{"formula": "HfTiV2N4", "sg": "P2/m", "xc": "GGA-PBEsol", "E_f [eV per atom]": -1.56}
{"formula": "Li2HfWO6", "sg": "R3", "xc": "GLLB-SC", "hole conductivity effective mass (directional harmonic mean) [mₑ]": 3.254}
{"formula": "NaLiNb2O6", "sg": "R3", "case": "-2.4% uniaxial strain along [0001]", "xc": "GGA-PBEsol", "cell volume per atom [Å³/atom]": 11.2}
{"formula": "Cu2ScAlO4", "sg": "P-3m1", "xc": "SevenNet-0 (machine-learned potential)", "elastic constant C44 [GPa]": 25.12, "isotropic Poisson ratio (VRH)": 0.340, "polycrystalline P-wave velocity [km/s]": 6.620, "S-wave velocity of the polycrystalline material [km/s]": 3.257, "Debye temperature Θ_D from the average sound velocity [K]": 481.1}
{"formula": "Ba2TiMoO6", "sg": "P4/mmm", "case": "-1.2% uniaxial strain along [110]", "xc": "PET-MAD-S 1.6 (machine-learned potential)", "E(ε) − E(0) [meV per atom]": 1.586, "uniaxial stress (tension positive) [GPa]": -3.278}
{"formula": "CsKF2", "sg": "R-3m", "case": "on the lattice of CsAgF2", "xc": "revPBE", "effective mass of electrons [mₑ]": 0.46}
{"formula": "MgGaAlO4", "sg": "Imma", "xc": "GGA-PBE", "cell volume per atom [Å³/atom]": 10.3}
{"formula": "BeNiO2", "sg": "P3m1", "xc": "r²SCAN", "net magnetic moment μ [Bohr magnetons per atom]": 0.50}